Relaxed structures from a DFT study of Li on Zr's site in ZrO2 (P21/c)

They can include metastable forms, forms that only their symmetry keeps from distorting, and reference structures, such as a clean host or a free molecule. Many lattices were held, and may come from another functional. Learned potentials proposed many of the starting structures, and made any amorphous part.

A supercell with the defect (1 Li, 48 O and 23 Zr atoms, charge -3), relaxed in r2SCAN:
72
Lattice="-6.0151 5.2249 5.2704 -6.0151 -5.2249 5.2704 3.43 0 10.5114" pbc="T T T"
O -3.485 0.853 3.448
Zr -1.733 -0.21 3.745
Zr -4.67 -2.832 4.153
Zr -4.612 2.4 4.23
O -2.939 -1.739 4.439
O -1.021 1.19 5.105
O -5.752 -1.256 5.365
O -0.621 -1.299 5.398
O -5.79 3.962 5.399
O -3.941 -3.447 6.083
O -4.02 1.723 6.07
Li -2.415 2.8 6.305
Zr -2.189 -2.389 6.375
Zr -5.105 0.253 6.78
Zr -0.011 0.284 6.795
O -3.364 -0.857 7.071
O -6.697 -3.89 7.767
O -6.691 1.35 7.796
O -1.493 1.296 7.868
O -6.221 -1.376 7.977
O -1.042 -1.359 8.01
O -6.202 3.869 8.035
O -4.364 -4.344 8.736
O -4.378 0.844 8.739
O -9.514 0.876 8.717
O 0.844 0.919 8.699
Zr -7.773 -0.275 9.033
Zr -2.605 -0.188 8.984
Zr 2.524 -0.215 8.984
Zr -5.588 -2.815 9.456
Zr -5.559 2.365 9.451
O -8.976 -1.724 9.62
O -3.766 -1.775 9.685
O -3.831 3.459 9.729
O -7.167 1.271 10.426
O -1.986 1.271 10.442
O -6.499 -1.202 10.549
O -1.46 -1.251 10.631
O 0.368 1.744 11.328
O -4.771 -3.468 11.363
O -4.819 1.719 11.359
Zr -3.051 -2.385 11.599
Zr -3.094 2.83 11.657
Zr -6.039 0.135 12.044
Zr -11.054 0.195 12.093
Zr -0.814 0.234 12.051
O -4.218 -0.858 12.323
O 0.917 -0.871 12.316
O -9.382 -0.816 12.366
O -4.273 4.354 12.35
O -2.389 -3.872 13.017
O -7.557 1.355 13.043
O -2.381 1.351 13.05
O -1.899 -1.342 13.256
O -1.934 3.897 13.278
O -6.948 -1.246 13.399
O -5.197 0.901 13.973
Zr -8.657 -0.271 14.211
Zr -3.49 -0.209 14.25
Zr -6.437 -2.817 14.66
Zr -6.406 2.374 14.676
O -4.648 -1.746 14.958
O -4.684 3.5 14.975
O -2.811 -3.946 15.641
O -7.96 1.249 15.665
O -2.91 1.263 15.666
O -7.528 -1.298 15.947
O -5.666 1.757 16.614
Zr -3.898 -2.397 16.869
Zr -3.913 2.83 16.889
Zr -6.839 0.206 17.314
O -5.089 -0.853 17.552

A supercell with the defect (1 Li, 48 O and 23 Zr atoms, charge -3), relaxed in HSE06:
72
Lattice="-6.0151 5.2249 5.2704 -6.0151 -5.2249 5.2704 3.43 0 10.5114" pbc="T T T"
O -3.469 0.876 3.427
Zr -1.736 -0.216 3.743
Zr -4.666 -2.833 4.153
Zr -4.611 2.398 4.228
O -2.952 -1.719 4.461
O -0.992 1.171 5.09
O -5.764 -1.258 5.373
O -0.632 -1.308 5.407
O -5.8 3.961 5.408
O -4.014 1.695 6.045
O -3.929 -3.467 6.061
Li -2.461 2.809 6.305
Zr -2.192 -2.391 6.375
Zr -5.102 0.25 6.783
Zr -0.002 0.281 6.796
O -3.375 -0.878 7.093
O -6.687 -3.891 7.757
O -6.676 1.349 7.787
O -1.474 1.279 7.874
O -6.235 -1.377 7.982
O -1.053 -1.365 8.018
O -6.214 3.869 8.043
O -4.35 -4.318 8.716
O -9.503 0.899 8.694
O -4.364 0.861 8.718
O 0.864 0.94 8.677
Zr -7.779 -0.277 9.031
Zr -2.604 -0.191 8.983
Zr 2.521 -0.217 8.982
Zr -5.583 -2.815 9.459
Zr -5.553 2.36 9.453
O -9 -1.694 9.641
O -3.773 -1.756 9.708
O -3.841 3.477 9.748
O -7.157 1.273 10.418
O -1.973 1.274 10.437
O -6.502 -1.198 10.546
O -1.469 -1.252 10.641
O -4.76 -3.482 11.348
O -4.807 1.7 11.339
O 0.379 1.724 11.306
Zr -3.056 -2.381 11.599
Zr -3.096 2.83 11.652
Zr -6.036 0.131 12.045
Zr -11.055 0.202 12.098
Zr -0.808 0.237 12.054
O -4.229 -0.876 12.344
O 0.906 -0.892 12.336
O -9.403 -0.827 12.395
O -4.283 4.334 12.369
O -2.376 -3.873 13.008
O -2.37 1.348 13.042
O -7.545 1.35 13.034
O -1.91 -1.339 13.265
O -1.947 3.898 13.283
O -6.954 -1.239 13.413
O -5.186 0.919 13.952
Zr -8.66 -0.269 14.211
Zr -3.494 -0.209 14.25
Zr -6.43 -2.82 14.66
Zr -6.4 2.372 14.677
O -4.657 -1.728 14.977
O -4.694 3.518 14.993
O -2.801 -3.943 15.631
O -7.947 1.254 15.659
O -2.901 1.267 15.657
O -7.538 -1.297 15.955
O -5.652 1.737 16.592
Zr -3.903 -2.394 16.866
Zr -3.915 2.831 16.886
Zr -6.836 0.21 17.313
O -5.103 -0.872 17.571

A supercell with the defect (1 Li, 48 O and 23 Zr atoms, charge -3), relaxed in PBEsol:
72
Lattice="-6.0151 5.2249 5.2704 -6.0151 -5.2249 5.2704 3.43 0 10.5114" pbc="T T T"
O -3.476 0.861 3.44
Zr -1.729 -0.22 3.744
Zr -4.671 -2.838 4.154
Zr -4.624 2.391 4.221
O -2.945 -1.732 4.448
O -1.013 1.182 5.103
O -5.755 -1.255 5.367
O -0.621 -1.301 5.399
O -5.793 3.963 5.4
O -3.934 -3.453 6.075
O -4.021 1.714 6.056
Li -2.432 2.811 6.289
Zr -2.186 -2.382 6.375
Zr -5.11 0.257 6.781
Zr -0.007 0.285 6.796
O -3.371 -0.864 7.079
O -6.694 -3.889 7.767
O -6.687 1.35 7.795
O -1.484 1.287 7.875
O -6.224 -1.377 7.979
O -1.043 -1.363 8.01
O -6.204 3.868 8.036
O -4.357 -4.334 8.73
O -9.507 0.886 8.708
O -4.367 0.853 8.728
O 0.856 0.929 8.69
Zr -7.773 -0.283 9.033
Zr -2.6 -0.197 8.984
Zr 2.525 -0.22 8.985
Zr -5.589 -2.822 9.456
Zr -5.559 2.355 9.452
O -8.995 -1.712 9.623
O -3.771 -1.767 9.694
O -3.837 3.464 9.736
O -7.165 1.27 10.426
O -1.982 1.271 10.444
O -6.501 -1.203 10.548
O -1.461 -1.251 10.632
O 0.374 1.738 11.32
O -4.764 -3.474 11.357
O -4.813 1.711 11.352
Zr -3.05 -2.377 11.599
Zr -3.092 2.836 11.655
Zr -6.042 0.141 12.045
Zr -11.057 0.204 12.095
Zr -0.814 0.24 12.052
O -4.225 -0.865 12.33
O 0.912 -0.878 12.324
O -9.391 -0.818 12.379
O -4.28 4.346 12.358
O -2.386 -3.871 13.016
O -7.555 1.355 13.042
O -2.377 1.352 13.05
O -1.902 -1.341 13.257
O -1.939 3.897 13.277
O -6.946 -1.242 13.408
O -5.19 0.907 13.963
Zr -8.656 -0.275 14.214
Zr -3.49 -0.217 14.249
Zr -6.438 -2.824 14.663
Zr -6.407 2.366 14.676
O -4.653 -1.741 14.965
O -4.69 3.506 14.981
O -2.808 -3.946 15.641
O -7.956 1.25 15.666
O -2.912 1.263 15.662
O -7.531 -1.297 15.95
O -5.658 1.749 16.605
Zr -3.896 -2.39 16.869
Zr -3.909 2.836 16.888
Zr -6.84 0.214 17.314
O -5.095 -0.86 17.56

A supercell with the defect (1 Li, 48 O and 23 Zr atoms, charge -3), relaxed in RPBE:
72
Lattice="-6.0151 5.2249 5.2704 -6.0151 -5.2249 5.2704 3.43 0 10.5114" pbc="T T T"
O -3.51 0.815 3.484
Zr -1.73 -0.206 3.748
Zr -4.673 -2.835 4.154
Zr -4.612 2.4 4.232
O -2.918 -1.772 4.408
O -1.053 1.206 5.122
O -5.738 -1.25 5.358
O -0.609 -1.287 5.391
O -5.777 3.965 5.392
O -3.958 -3.416 6.113
O -4.029 1.761 6.102
Li -2.362 2.772 6.304
Zr -2.188 -2.384 6.374
Zr -5.106 0.265 6.777
Zr -0.02 0.29 6.797
O -3.345 -0.824 7.038
O -6.709 -3.884 7.778
O -6.706 1.354 7.804
O -1.514 1.317 7.859
O -6.205 -1.374 7.973
O -1.029 -1.358 8.004
O -6.189 3.868 8.029
O 0.82 0.89 8.73
O -4.382 -4.377 8.764
O -9.536 0.842 8.75
O -4.392 0.824 8.761
Zr -7.77 -0.28 9.032
Zr -2.602 -0.187 8.981
Zr 2.526 -0.218 8.985
Zr -5.595 -2.818 9.455
Zr -5.562 2.363 9.451
O -8.945 -1.769 9.58
O -3.755 -1.796 9.656
O -3.816 3.433 9.702
O -7.178 1.264 10.433
O -1.997 1.269 10.445
O -6.503 -1.212 10.556
O -1.45 -1.245 10.623
O -4.787 -3.445 11.387
O -4.837 1.744 11.386
O 0.35 1.775 11.362
Zr -3.05 -2.381 11.595
Zr -3.095 2.835 11.657
Zr -6.045 0.135 12.045
Zr -11.048 0.192 12.095
Zr -0.817 0.238 12.053
O -9.358 -0.799 12.332
O -4.204 -0.833 12.296
O 0.936 -0.837 12.289
O -4.26 4.38 12.325
O -2.405 -3.868 13.023
O -7.569 1.359 13.05
O -2.393 1.357 13.057
O -1.888 -1.348 13.247
O -1.922 3.894 13.273
O -6.944 -1.26 13.382
O -5.212 0.875 14.003
Zr -8.655 -0.276 14.206
Zr -3.485 -0.213 14.25
Zr -6.441 -2.816 14.662
Zr -6.41 2.372 14.679
O -4.632 -1.773 14.931
O -4.669 3.475 14.951
O -2.822 -3.95 15.651
O -7.973 1.244 15.67
O -2.92 1.259 15.674
O -7.518 -1.293 15.939
O -5.687 1.788 16.647
Zr -3.895 -2.393 16.87
Zr -3.911 2.835 16.891
Zr -6.843 0.207 17.315
O -5.071 -0.821 17.521
